Calculated properties

* adsorbate-free Al(111), reaction F* + SiF3* → SiF4 (ligand's removal by a reducing agent's fragment; following SiF4 → SiF3* + F*; the grafted Si is bonded to one Al of the surface), 1.10 nm² supercell: rev-vdW-DF2//r²SCAN+rVV10 (remark: not checked against measurements; other bonds change too; the reference surface isn't in its lowest form) energy of reaction to the separated products 0.24 eV, reaction energy to the adsorbed products, before desorption 0.00 eV, E_des (product) 0.24 eV
* the reaction Mo(NH3)(PF3)4* → Mo(NH3)(PF3)3* + PF3* on Mo/N-terminated β-Mo2N(001): r²SCAN+rVV10//rev-vdW-DF2 (remark: this method puts whole depositions too far uphill) reaction energy at infinite separation of the adsorbed species -1.27 eV
* the reaction CH3CH2I* → CH2CH2I* + H* on Mo(110) precovered with 8.9 Cl per nm², 1.12 nm² cell: RPBE//rev-vdW-DF2 (remark: not checked against measurements; the layer rearranges into a higher form than its reference, and a lower one may exist) reaction energy at infinite separation of the adsorbed species 2.22 eV
* reaction Zr(N(CH3)2)(Cp)* → Zr(N(CH3)2)* + (Cp)* on Al-terminated D023-ZrAl3(110): RPBE//rev-vdW-DF2 (remark: this method puts whole depositions too far uphill) reaction energy at infinite separation of the adsorbed species 1.18 eV
* CH3CH2OH* → CH3CH2O* + H* on Ir(111) with 2.5 Me-amd per nm², 1.61 nm² cell, Me-amd: N,N'-dimethylacetamidinate: r²SCAN+rVV10//rev-vdW-DF2 (remark: not checked against measurements) reaction energy at infinite separation of the adsorbed species 0.04 eV
* bare AlN(10-10) surface, reaction ZnEt2 → ZnEt* + Et* (dissociative adsorption), 0.93 nm² supercell: rev-vdW-DF2//r²SCAN+rVV10 (remark: not checked against measurements) ΔE_rxn from the separated reactants to the product -2.47 eV
* the reaction SiBrCl2* → SiCl2* + Br* on Si-terminated HfSi(210) (axes b < c < a): RPBE//rev-vdW-DF2 (remark: not checked against measurements) reaction energy at infinite separation of the adsorbed species -0.22 eV
* SiH2I2* → SiHI2* + H* on the Ni-terminated (100) surface of δ-Ni2Si (b < a < c setting) with 2.9 CH2CHCH2/nm² preadsorbed, supercell area of 1.05 nm²: RPBE//rev-vdW-DF2 (remark: not checked against measurements; the layer rearranges into a higher form than its reference, and a lower one may exist; it may split as it lands) reaction energy at infinite separation of the adsorbed species 0.14 eV
* reaction CoCp2* + H* → Co(Cp)* + CpH* on Co(0001): optB88-vdW//rev-vdW-DF2 (remark: this method puts whole depositions too far uphill) reaction energy at infinite separation of the adsorbed species -0.91 eV
* bare (110) surface of GaAs, etch step (*AsCl)(*Cl)GaCl2 → the surface without it + GaCl3(g) (GaCl3 leaving; once the site has reacted with 3 Cl2), cell area 1.35 nm²: rev-vdW-DF2//r²SCAN+rVV10 (remark: not checked against measurements) reaction energy for infinitely separated products 0.92 eV
* reaction CuCl* + H* → Cu* + HCl* on Al/Cu-terminated η2-CuAl(001) (axes b < c < a): r²SCAN+rVV10//rev-vdW-DF2 (remark: this method puts whole depositions too far uphill) reaction energy at infinite separation of the adsorbed species 2.10 eV
* decomposition of surface-bound CH3OH to surface-bound CH2OH and H on Rh(211) with 5.6 coadsorbed Cl atoms per nm², supercell area of 1.07 nm²: r²SCAN+rVV10//rev-vdW-DF2 (remark: not checked against measurements; the slab's lower magnetic state isn't used) reaction energy at infinite separation of the adsorbed species 0.19 eV
* SiBrN(CH3)2* → SiN(CH3)2* + Br* on Si-terminated ZrSi2(021) (c < a < b): RPBE//rev-vdW-DF2 (remark: not checked against measurements) reaction energy at infinite separation of the adsorbed species -0.90 eV
* reaction Si3H8* + Br* → SiH3SiH2SiH2* + HBr* on Si-terminated NbSi2(10-12) precovered with 6.5 Br per nm², supercell area of 1.53 nm²: optB88-vdW//rev-vdW-DF2 (remark: not checked against measurements; the surface itself rearranges; an adsorbed state may be short-lived) reaction energy at infinite separation of the adsorbed species 0.65 eV
* ordinary-density a-SiO2 constructed with a bond-switching algorithm, reaction Si-O + HCl → Si-Cl + H-O of one molecule with one Si-O bond, for one 1.63 Å Si–O bond selected for low product energy, attacked Si coordinated by 4 O, leaving O by 2 Si, Si–O–Si angle 130°: r²SCAN+rVV10 (remark: this method missed its lab check on reaction energies; the glass is a bond-switching model) ΔE_rxn (vs. free molecule + empty glass, negative = favourable) -0.23 eV
* Al(C2H5)3Cl* → Al(C2H5)3* + Cl* on the Al-terminated NiAl(100) surface: RPBE//rev-vdW-DF2 (remark: this method puts whole depositions too far uphill) reaction energy at infinite separation of the adsorbed species 0.07 eV